Compound & Symmetry & Case & Theory & Remark & Result \\
\hline
B1 MgS & - & +5.4% shear strain between [001] and [110] & GW (G₀W₀@PBE) & - & theoretical band gap 3.8 eV \\
Sr2TiSnO6 & Pmm2 & at 7.5 GPa & rigid-ion Morse (force field) & doubtful & volume 12 Å³/atom \\